First-principles data

| Compound | Space group | System | Method | V/N [Å³ per atom] |
|---|---|---|---|---|
| Cm6NiSb2 | No. 174 | - | DFT-r2SCAN | 28.4 |
| GeN | No. 194 | - | DFT-r2SCAN | 13.6 |
| Rh3SbTe5 | No. 194 | - | r²SCAN+rVV10 | 26.8 |
| BiInSe3 | No. 143 | spin-unpolarized | r²SCAN+rVV10 | 28.6 |
| Cs3InLi2Sn3 | No. 62 | - | DFT-r2SCAN | 44.3 |
| Ni4O8Zn | No. 166 | - | r²SCAN+U | 10.5 |
| LiCo4Si8 | Pm-3m | - | DFT-r2SCAN | 11.9 |
| FePtSi2 | No. 14 | - | DFT-r2SCAN | 13.3 |